Simulation summary

With DFT-r2SCAN, we obtain for spinel MgSc₂Te₄ a band edge's slope at 300 K (conduction edge at a fixed lattice) of 0.03 meV/K, a band edge's zero point shift (conduction edge at a fixed lattice) of -20 meV and a band edge's shift at 300 K (conduction edge at a fixed lattice) of -7 meV.

Calculations on Mg₆GeO₈ [#225] with DFT-r2SCAN yield a band edge's slope at 300 K (conduction edge at a fixed lattice) of -0.28 meV/K, a band edge's zero point shift (conduction edge at a fixed lattice) of -223 meV and a band edge's shift at 300 K (conduction edge at a fixed lattice) of -257 meV.

With DFT-r2SCAN, we obtain for orthorhombic BaCu₂Se₂ a band edge's slope at 300 K (valence edge at a fixed lattice) of -0.02 meV/K, a band edge's zero point shift (valence edge at a fixed lattice) of 18 meV and a band edge's shift at 300 K (valence edge at a fixed lattice) of 8 meV.

Calculations on Ba₃SbP [#14] with DFT-r2SCAN yield a band edge's slope at 300 K (conduction edge at a fixed lattice) of -0.20 meV/K, a band edge's zero point shift (conduction edge at a fixed lattice) of -40 meV and a band edge's shift at 300 K (conduction edge at a fixed lattice) of -83 meV.

Calculations on 2H-molybdenum disulfide with DFT-r2SCAN yield a band edge's slope at 300 K (valence edge at a fixed lattice) of 0.00 meV/K, a band edge's zero point shift (valence edge at a fixed lattice) of 2 meV and a band edge's shift at 300 K (valence edge at a fixed lattice) of 2 meV.

With DFT-r2SCAN, we obtain for Al₅C₃N [#194] a band edge's slope at 300 K (valence edge at a fixed lattice) of 0.19 meV/K, a band edge's zero point shift (valence edge at a fixed lattice) of 152 meV and a band edge's shift at 300 K (valence edge at a fixed lattice) of 182 meV.

With DFT-r2SCAN, we obtain for HgP₂ [#33] a band edge's slope at 300 K (valence edge at a fixed lattice) of 0.18 meV/K, a band edge's zero point shift (valence edge at a fixed lattice) of 30 meV and a band edge's shift at 300 K (valence edge at a fixed lattice) of 68 meV.

With DFT-r2SCAN, we obtain for Fe₃Al₂Si₃ [#2] a band edge's slope at 300 K (valence edge at a fixed lattice) of 0.08 meV/K, a band edge's zero point shift (valence edge at a fixed lattice) of 26 meV and a band edge's shift at 300 K (valence edge at a fixed lattice) of 39 meV.

With DFT-r2SCAN, we obtain for SiO2 [I-42d] a band edge's slope at 300 K (valence edge at a fixed lattice) of 0.70 meV/K, a band edge's zero point shift (valence edge at a fixed lattice) of 500 meV and a band edge's shift at 300 K (valence edge at a fixed lattice) of 632 meV.

With DFT-r2SCAN, we obtain for Sr6TiO8 [Fm-3m] a band edge's slope at 300 K (conduction edge at a fixed lattice) of -0.36 meV/K, a band edge's zero point shift (conduction edge at a fixed lattice) of -267 meV and a band edge's shift at 300 K (conduction edge at a fixed lattice) of -307 meV.

With DFT-r2SCAN, we obtain for BaSr3Ti4O12 [I4mm] a band edge's slope at 300 K (conduction edge at a fixed lattice) of 0.29 meV/K, a band edge's zero point shift (conduction edge at a fixed lattice) of -124 meV and a band edge's shift at 300 K (conduction edge at a fixed lattice) of -55 meV.

Calculations on MgInAlF6 [P312] with DFT-r2SCAN yield a band edge's slope at 300 K (valence edge at a fixed lattice) of 1.17 meV/K, a band edge's zero point shift (valence edge at a fixed lattice) of 367 meV and a band edge's shift at 300 K (valence edge at a fixed lattice) of 616 meV.